When orthorhombic RbSbH6 in Pmmm, No. 47 (at 2.5 GPa) is calculated with optB88-vdW, the calculated band gap is 0.00 eV. When tetragonal PbBeN2 in I-42d, No. 122 (on the lattice of BeGeN2) is calculated with HSE03, the calculated band gap is 1.43 eV. When Hf4MnFe3 in P4/mmm (at 2 GPa) is calculated with r²SCAN, the calculated band gap is 0.00 eV. We ran GW (G₀W₀@HSE06) on Cl in Cmce (+1.5% uniaxial strain along [100]) (remark: doubtful: the step to a band edge, which was taken from another method's bands, may not hold here) and found that its calculated band gap is 6.97 eV.